DFT results

formula  case  method  remark  result
In_6 on hydroxylated monoclinic HfO2(-111) (2.3 terminal, 2.3 bridging OH per nm²)  unreacted with the surface  DFT-PBEsol  the same calculation in r2SCAN+rVV10 missed its lab check; the flat form isn't level  E(heaped or upright) − E(flat-lying) -0.45 eV
normal-density SiO2 continuous random network generated by bond switching  reaction Si-O + HBr → Si-Br + H-O of one molecule with one Si-O bond, at one 1.62 Å bond picked for a low transition state, with the attacked Si bonded to 4 O, and the leaving O to 2 Si at an angle of 122° to the bond  r2SCAN+rVV10  the glass is a bond-switching model; rough, as the saddle's unstable mode wasn't resolved; the attacked bond doesn't fully break  ZPE of the transition state minus that of the free gas and the empty glass 0.03 eV